{"formula": "Co₂NiSi₃", "sg": "P4/mmm", "case": "cell parameters taken from RuCo₂Si₃", "xc": "DFT (LDA)", "calculated band gap [eV]": 0.00}
{"formula": "NiPtFeMn", "sg": "Pmm2", "case": "(001) in-plane biaxial strain of -1.5%", "xc": "DFT (LDA)", "density of states N(E) averaged over approximately EF ± 0.4 eV [states/eV per atom]": 1.081, "highest spin magnetic moment among all atomic sites [μB]": 3.274}
{"formula": "GaTe (gallium monotelluride)", "case": "sheet", "xc": "DFT (LDA)", "conduction band minimum below the vacuum level [eV]": 3.96}
{"formula": "Hg₄Se₃Te", "sg": "P3m1", "xc": "DFT-PBEsol", "remark": "doubtful", "mean nearest-neighbour (NN) spacing [angstrom]": 2.682, "unit cell dimension c [angstrom]": 14.44}
{"formula": "TiWAl4", "sg": "Amm2", "xc": "EAM (force field)", "incompressibility [GPa]": 72}
{"formula": "NaSnP", "sg": "P63mc", "case": "+3% biaxial strain in the (10-10) plane", "xc": "DFT (r2SCAN)", "volume per atom [A^3/atom]": 26.8}
{"formula": "ZrS₂ (zirconium disulphide)", "sg": "P6₃mc", "expt.": "ZrS2 (hexagonal, P-3m1): formation enthalpy = -577.4 kJ/mol (298 K)", "xc": "LAK", "remark": "doubtful: it includes the strain energy of another functional's geometry", "formation enthalpy [eV per atom]": -1.80}
{"formula": "Al₂CuRuNi₂", "sg": "P-4m2", "xc": "SevenNet-l3i5 (machine-learned potential)", "volume per atom [A^3/atom]": 15.4}
{"formula": "In₃PAsSb", "sg": "P3m1", "xc": "PET-MAD-S 1.6 (machine-learned potential)", "modulus of rigidity (Hill average) [GPa]": 24.15, "Young's modulus (Voigt–Reuss–Hill average) [GPa]": 62.93, "single-crystal elastic constant C11 [GPa]": 88.21, "single-crystal elastic constant C12 [GPa]": 36.84, "single-crystal elastic constant C13 [GPa]": 31.72, "single-crystal elastic constant C33 [GPa]": 101.8}
{"formula": "ZnAu₅", "sg": "R32", "xc": "DFT (r2SCAN)", "remark": "doubtful: it includes the strain energy of another functional's geometry", "formation enthalpy [eV per atom]": -0.06}
{"formula": "SnCuNi₂", "sg": "Fm-3m", "xc": "PW91", "density of states N(E) averaged over approximately EF ± 0.2 eV [states/eV per atom]": 0.524, "mean Fermi velocity ⟨vF⟩ [10⁵ m/s]": 6.411}
{"formula": "BiSb3Te6", "case": "sheet, +1.5% biaxial strain in its plane", "xc": "DFT-PBEsol", "calculated minimum direct energy gap [eV]": 0.908}
{"formula": "Zn₃MgS₄", "sg": "Cm", "xc": "MACE-MPA-0 (machine-learned potential)", "formation enthalpy [eV per atom]": -0.96}
{"formula": "Si₂GeSn", "sg": "P-6m2", "case": "(0001) in-plane biaxial strain of +2.4%", "xc": "PET-MAD-S 1.6 (machine-learned potential)", "volume per atom [A^3/atom]": 25.1}
{"formula": "Sn₂GeSiO₈", "sg": "Cmm2", "case": "(010) in-plane biaxial strain of +1.5%", "xc": "DFT-PBEsol", "calculated minimum direct energy gap [eV]": 1.052}
{"formula": "MoZrO₅", "sg": "Pm", "xc": "DFT-PBEsol", "harmonic average of the effective mass of holes over crystal directions [m_e]": 1.820}